First-principles data

According to PBEsol, Tl₂AsBi (space group I4̄2d, #122) has a density of states within about 0.2 eV of the Fermi level of 0.173 states/eV per atom.
At the SG4 level, ZrCdGa₂ (space group P4/mmm, #123) (at 1.5 GPa) shows a density of states within about 0.2 eV of the Fermi level of 0.295 states/eV per atom and a mean Fermi velocity of 7.669 10⁵ m/s.
According to PBEsol, SrAg₂GaIn (space group Imm2, #44) has a bulk modulus of 60 GPa.
According to PET-OMAD-S (machine-learned potential), LaCu₃B (space group Pm3̄m, #221) has a lowest optical phonon at the zone centre (negative if imaginary) of -114.9 cm⁻¹.
At the MACE-MPA-0+D3(BJ) (machine-learned potential) level, ordered Cd₀.₇₅Zn₀.₂₅Te (space group Cm, #8) shows a formation energy of -0.35 eV per atom.
According to PBEsol, BaMgAg2V2O8 (space group P-3) (+2.25% uniaxial strain along [1-100], other dimensions held) has a lowest optical phonon at the zone centre (negative if imaginary) of 20.20 cm⁻¹.
At the r²SCAN level, RuIn₃ (space group P4₂/mnm, #136) (+2% biaxial strain in the (110) plane) shows a volume of 23.1 Å³ per atom.
At the PET-OMat-S (machine-learned potential) level, ordered In₀.₂Ga₀.₆Al₀.₂Sb (space group Imm2, #44) shows a bulk modulus of 42 GPa.
At the PBE0 level, Ca₄N₂HCl (space group R3̄m, #166) shows a volume of 17.5 Å³ per atom.
According to PET-OMat-S (machine-learned potential), NaAu₂Cl₃ (space group I4/mmm, #139) (remark: doubtful: it relaxed to a cell whose proportions differ from the given one's by over 8%) has a lowest optical phonon at the zone centre (negative if imaginary) of -99.51 cm⁻¹.
At the PBEsol level, CoCu₄Sn (space group F4̄3m, #216) (remark: not the ground state) shows a density of 9.273 g/cm³, a mean distance to the nearest neighbour of 2.520 Å, a lattice constant a of 6.763 Å and a mean distance from the Co site to its 16 nearest neighbours of 2.834 Å.
According to LDA, TiMoN₂ (space group P6̄, #174) has a density of states within about 0.4 eV of the Fermi level of 0.202 states/eV per atom.
At the PBEsol level, W5Mo4 (space group I4/mmm) (at 2.5 GPa) (remark: without LO-TO splitting) shows a highest zone-center phonon frequency of 255 cm⁻¹.
At the MACE-MPA-0 (machine-learned potential) level, CSi₃ (space group R3̄m, #166) shows a volume of 14.7 Å³ per atom.
According to PET-OMat-S (machine-learned potential), Hg4Se3Te (space group R3m) has a bulk modulus of 38 GPa.
According to r²SCAN, TaSi₂C₃ (space group P3m1, #156) (+2% uniaxial strain along [0001], other dimensions held) has a lowest optical phonon at the zone centre (negative if imaginary) of 99.29 cm⁻¹.
According to HSE06, CdNbPt₂ (space group P4/mmm, #123) has a lowest optical phonon at the zone centre (negative if imaginary) of 85.82 cm⁻¹.
According to r²SCAN, ordered Sc₀.₅In₀.₂₅Al₀.₂₅N (space group P2/m, #10) has a lattice constant a of 5.383 Å, a lattice constant b of 3.169 Å, a lattice constant c of 5.487 Å, a density of 5.418 g/cm³, a mean distance to the nearest neighbour of 2.185 Å and a β of the conventional cell of 109.5 °.
According to N12, CsKLi2O2 (space group Cm) (remark: doubtful) has a hole mass (harmonic mean over directions) of 3.423 m_e.
According to rVV10, C₂BrNO (space group P1̄, #2) (at 3 GPa) has a volume of 15.4 Å³ per atom.
At the PBEsol+DMFT level, HfTiCSb (space group P-6m2) shows a largest lasting moment of a d shell in the paramagnet of 0.094 μB, a largest instantaneous moment of a d shell of 1.580 μB and a mass enhancement of the quasiparticles of 1.075.
At the MACE-MPA-0 (machine-learned potential) level, WRu₂Ir (space group Ama2, #40) shows a lowest optical phonon at the zone centre (negative if imaginary) of 102.0 cm⁻¹.
According to r²SCAN, Cd4SSe2Te (space group P-4m2) has a mean electron effective mass of 0.10 electron masses.
At the HSE06+D3 level, Hf₂ZrS₃Se₃ (space group P3m1, #156) (at 2 GPa) shows a volume of 22.7 Å³ per atom.